{"compound": "amorphous InGaZnO₄ cooled from the melt at 270 K/ps", "system": "In atom (with a share of the trapped electrons; neighbours O at 2.06, 2.42 and 2.43 Å; nearest metal Zn at 3.14 Å; 2.84 Å from the defect) at interstitial H (charge -1; as a hydroxyl; nearest metals In at 2.6 Å, In at 2.7 Å, Ga at 2.8 Å, In at 2.8 Å and In at 3.0 Å)", "method": "r2SCAN ΔSCF", "remark": "not checked against measurements; a learned potential made the glass; metals trap two of the electrons, and in HSE06 such forms are almost never as stable as charge +1; includes a lasting rearrangement of the glass; without the cell's charged background, about 0.2 eV higher per unit of positive charge", "In 3d binding energy relative to the average for indium in the defect-free film [eV]": -0.47}
{"compound": "wurtzite GaN", "space_group": "P6₃mc", "system": "defect pair of magnesium incorporated on the gallium sublattice and boron incorporated on the gallium sublattice (Mg_Ga–B_Ga), charge -1, C1 symmetry, local vibrational mode: the highest of 8", "method": "PBEsol at r2SCAN's lattice", "harmonic wavenumber ν̃ [1/cm]": 799}
{"compound": "anatase TiO₂", "system": "defect pair of interstitial hydrogen and a titanium-site vacancy (Hᵢ–V_Ti), charge -3, atom: O with 2 Ti at 1.79 to 1.81 Å, 2.3 Å from the defect", "method": "r2SCAN ΔSCF", "remark": "such values missed their lab check", "O 1s binding energy shift with respect to the pristine bulk [eV]": -0.76, "O 1s BE shift due to initial-state effects, relative to the perfect lattice [eV]": -0.72, "core-hole screening component of the oxygen 1s XPS chemical shift vs. the defect-free crystal [eV]": -0.04}
{"compound": "amorphous SiO2 with 4.1 OH per nm²", "system": "tetrakis(dimethylamido)hafnium adsorbed on a full inhibitor layer of (3-aminopropyl)triethoxysilane (bound by APTES + H* → SiC7H18NO2* + C2H6O; 1.4 per nm²), 1.45 nm² cell", "method": "optB88-vdW//r2SCAN+rVV10", "remark": "not checked against measurements; one patch of a glass that a learned potential made; the slab has a lower form", "adsorption energy of the intact molecule, negative when bound [eV]": -0.97}